Crystal & Space group & Case & Method & Remark & Result \\
\hline
tetragonal FeTaHf2 & No. 123 & - & r²SCAN & - & mean spins by Hirshfeld partitioning (Fe) 1.15 μB \\
SbTe & P-3m1 & - & HSE06 + SOC & - & thermoelectric power of the undoped crystal parallel to the a axis at 900 K 8 μV/K; intrinsic Seebeck coefficient along the c axis at 300 K 155 μV/K; intrinsic Seebeck coefficient along the c axis at 600 K 131 μV/K \\
cubic IrRuMnTi & No. 216 & - & r²SCAN + SOC & - & μ_orb of Mn (spins ∥ [1 −1 1]) 0.033 μB; μ_orb of Ir (spins ∥ [1 −1 1]) 0.031 μB; μ_orb of Ti (spins ∥ [110]) 0.011 μB; μ_orb of Mn (spins ∥ [110]) 0.040 μB \\
BiOF(001)/TiNiSn(100) stack & - & - & r²SCAN+rVV10 with HSE06 band edges & this method missed its lab check & conduction band lineup (BiOF measured from TiNiSn) 0.63 eV \\
tetragonal Ir2CuO6 & No. 136 & - & r²SCAN+U & - & absolute value of eQV_zz/h at the iridium nucleus 377 MHz; highest nuclear quadrupole resonance frequency of iridium 188 MHz \\
orthorhombic BiRa2F8 & No. 44 & - & r²SCAN & - & calculated bandgap energy 0.58 eV \\
orthorhombic Al2IrLa & No. 63 & - & r²SCAN & - & absolute value of eQV_zz/h at the iridium nucleus 537 MHz; highest nuclear quadrupole resonance frequency of iridium 271 MHz \\
hexagonal TiBaO3 & - & interstitial barium, at the defect's most favorable μ limit & r²SCAN with HSE06 band edges & The perfect crystal gains by a distortion that a defect or a carrier set off in another calculation, so it is probably unstable at 0 K, and these numbers are for the undistorted form & defect formation enthalpy with the Fermi energy at midgap 3.89 eV \\
orthorhombic Hf2Al2Ca2O9 & No. 60 & aluminum-site silicon, at the defect's most favorable μ limit & r²SCAN with HSE06 band edges & - & E_form at the VBM (q = 0) 1.40 eV \\
amorphous Sb22Ge12S44.2Se21.8 & - & - & a learned potential & - & mean coordination number (MCN) 2.489 \\
trigonal Hg2KRb3F9 & No. 164 & - & r²SCAN & - & absolute value of eQV_zz/h at the mercury nucleus 38.8 MHz; highest nuclear quadrupole resonance frequency of mercury 19.4 MHz \\
tetragonal Zn5AuAg & No. 123 & gold-197 Mössbauer spectra & r²SCAN & - & QS(Au) -1.33 mm/s; V_zz(Au) -12.6 ×10²¹ V/m²; η_Q(Au) 0.00 \\
tetragonal PdNiFe & No. 107 & - & r²SCAN + SOC & - & MCA constant -0.93 MJ/m³; magnetocrystalline anisotropy (MCA) -0.11 meV per magnetic atom \\
hexagonal Sn3Rh9Y3Si2 & No. 189 & free holes & r²SCAN + SOC & The undoped crystal's own electrons and holes change the coefficient by 10 μV/K or more up to 10²¹ per cm³ at 300 K, up to 10²¹ at 600 K and up to 10²¹ at 900 K, and the second set's often at heavier doping and lower temperature too. Those values, of which some even have their sign reversed, hang on the overlap, and on giving electrons and holes the same relaxation time. HSE06 gives these bands no gap & Seebeck coefficient S at T = 300 K and doping concentration 1e+18 cm⁻³ -6 μV/K; Seebeck coefficient S at T = 300 K and doping concentration 1e+19 cm⁻³ -6 μV/K; Seebeck coefficient S at T = 300 K and doping concentration 1e+21 cm⁻³ 6 μV/K \\
monoclinic Sc2S3 & No. 15 & - & r²SCAN + SOC & - & intrinsic conductivity per unit relaxation time (σ/τ) at T = 600 K 1.2e-05 ×10¹⁸ per Ω m s \\
monoclinic ordered Mg0.5Cd0.5Te0.75Se0.25 & No. 5 & - & r²SCAN+rVV10 & - & 1D u_rms(Mg) at 298 K 0.140 Å; 1D u_rms(Cd) at 298 K 0.151 Å; 1D u_rms(Te) at 298 K 0.131 Å; 1D u_rms(Se) at 298 K 0.127 Å \\
FeS2(100)/AlInP2(001) [zincblende (100)] stack & - & - & r²SCAN+rVV10 with HSE06 band edges & this method missed its lab check & valence band lineup (FeS2 measured from AlInP2) -0.97 eV; conduction band lineup (FeS2 measured from AlInP2) -0.92 eV \\
orthorhombic CdAg2GeS4 & No. 33 & - & r²SCAN & - & polar double-well depth (upper bound) 150 meV/atom; upper bound on the ideal switching field 48.7 MV/cm \\
FeSe2(101)/Ge3N4(10-10) stack & - & - & r²SCAN+rVV10 with HSE06 band edges & - & valence band lineup (FeSe2 measured from Ge3N4) 0.18 eV; conduction band lineup (FeSe2 measured from Ge3N4) -2.09 eV \\
NaLi2HgF8 & P2/m & - & r²SCAN & - & distance to the convex hull 63 meV/atom; E_coh 2.93 eV atom⁻¹; mass per unit volume 4.33 g/cm^3; DFT+SOC formation energy -1.965 eV atom⁻¹ \\
monoclinic BiEuRa2O6 & No. 12 & - & r²SCAN & - & mean atomic volume 16.8 Å3/atom \\
monoclinic CrCa2N2 & No. 12 & - & r²SCAN + SOC & - & m_L(Cr) with the spin axis along [−0.06 0 1] -0.011 μB \\
monoclinic RuNaO2F2 & No. 14 & - & r²SCAN shifted to the HSE06 gap & - & α_dir(589 nm) 18 per μm \\
tetragonal Bi2IrTi4 & No. 140 & - & r²SCAN & - & absolute value of eQV_zz/h at the iridium nucleus 214 MHz; highest nuclear quadrupole resonance frequency of iridium 108 MHz; η_Q(Bi) 0.31 \\